Formula, Space group, System, Method, Remark, Substitution energy [eV]
Y6In2C, Fm-3m, "Si substituting for C, 1 in 4", MS1, doubtful: it includes the strain energy of another functional's geometry, 1.75
YZnSn, P63/mmc, "In substituting for Sn, 1 in 12", PET-OMAD-S (machine-learned potential), -, 0.55
Ta2WMoO11, R3m, "Nb substituting for Ta (site 2 of 2), sublattice concentration 1/4", r²SCAN+rVV10, -, 0.79
Cu4Zn8Sn, C2/m, "Cd substituting for Zn (14-fold site), sublattice concentration 1/16", HSE06, -, 0.18